{"formula": "SrMg2S3", "sg": "P-3m1", "case": "on the lattice of CaMg2S3", "xc": "DFT (LDA)", "calculated VBM–CBM gap [eV]": 2.17}
{"formula": "Hf₅O₃Zr", "sg": "P31m", "xc": "DFT-PBEsol", "C33 [GPa]": 318.1, "C44 [GPa]": 113.5, "Poisson's ratio (Voigt–Reuss–Hill average)": 0.260, "isotropic aggregate V_P [km/s]": 5.115, "aggregate shear-wave velocity V_S [km/s]": 2.913, "elastic-constant Debye temperature T_D [K]": 389.6}